Computed values

CoV3Hf2 (space group R-3m) was studied in r2SCAN meta-GGA, where its superconducting critical temperature Tc at μ* = 0.10 equals 0.00 K and its superconducting critical temperature Tc at μ* = 0.16 equals 0.00 K.